Simulation summary

crystal	symmetry	case	theory	remark	highest power factor normalised by the relaxation time at room temperature [×10¹⁰ W/(m K² s)]	highest power factor normalised by the relaxation time at 600 K [×10¹⁰ W/(m K² s)]	highest power factor normalised by the relaxation time at 900 K [×10¹⁰ W/(m K² s)]
BeGeP2	I-42d	holes	r2SCAN + spin-orbit coupling	The undoped crystal's own electrons and holes change the coefficient by 10 μV/K or more up to 10¹⁸ per cm³ at 900 K, and the second set's often at heavier doping and lower temperature too. Those values hang on the gap, and on giving electrons and holes the same relaxation time. r2SCAN usually makes a gap too narrow. HSE06 gives these bands a gap of 1.58 eV	14	43	75
beta-PbTeO₃	-	mobile holes (h⁺)	r2SCAN + spin-orbit coupling	-	19	27	28
orthorhombic Ca₃P₄	Fdd2	electron transport	r2SCAN + spin-orbit coupling	The undoped crystal's own electrons and holes change the coefficient by 10 μV/K or more up to 10¹⁸ per cm³ at 900 K, and the second set's often at heavier doping and lower temperature too. Those values hang on the gap, and on giving electrons and holes the same relaxation time. r2SCAN usually makes a gap too narrow. HSE06 gives these bands a gap of 1.47 eV	15	32	43
orthorhombic K₂GeAs₂	Ibam	mobile holes (h⁺)	r2SCAN + spin-orbit coupling	The undoped crystal's own electrons and holes change the coefficient by 10 μV/K or more up to 10¹⁸ per cm³ at 900 K, and the second set's often at heavier doping and lower temperature too. Those values hang on the gap, and on giving electrons and holes the same relaxation time. r2SCAN usually makes a gap too narrow. HSE06 gives these bands a gap of 1.58 eV	8.7	19	25